Simulation summary

At the r2SCAN molecular dynamics level, the recoil ejection of H from the surface of Si0.5Ge0.5 (100) (2×1) dimer-reconstructed surface, one H per dimer atom, with 19.6 extra O/nm² (kick along the outward normal to the H atom, which has 1 H-O bond to the surface and lies 0.63 Å below the highest atom, 1.22 nm² cell at 0 K, one trajectory after a recoil of 5.672 eV) shows a m(H) within the atomic spheres at t = 1.78 fs of 0.00 μB, a m(H) within the atomic spheres at t = 4.49 fs of 0.26 μB, a m(H) within the atomic spheres at t = 9.72 fs of 0.35 μB and a m(H) within the atomic spheres at t = 16.61 fs of 0.38 μB.

At the r2SCAN molecular dynamics level, the recoil ejection of H from the surface of initially bare Ge(100), with buckled dimers (p(2×2)), then modified (added HCl: 4.7 per nm²) (kick along the outward normal to the H atom, which has 1 H-Ge bond to the surface and lies 0.50 Å below the highest atom, 1.28 nm² cell at 0 K, one trajectory after a recoil of 3.377 eV) shows a m(H) within the atomic spheres at t = 2.26 fs of 0.00 μB, a m(H) within the atomic spheres at t = 5.41 fs of 0.25 μB, a m(H) within the atomic spheres at t = 10.36 fs of 0.34 μB and a m(H) within the atomic spheres at t = 17.68 fs of 0.37 μB.